First-principles data

compound & symmetry & case & theory & magnetization M [μ_B/atom] \\
\hline
MoPd$_5$ & - & thin (10$\bar{1}$0)-oriented layer, thickness ≈ 8 Å, indexed as {11-20} in the underlying hexagonal cell, Ni substituted for the outermost Pd & r²SCAN & 0.20 \\
NiBi2O6 & P42/mnm & (001) surface, 4.9 Å film & LDA & 0.24 \\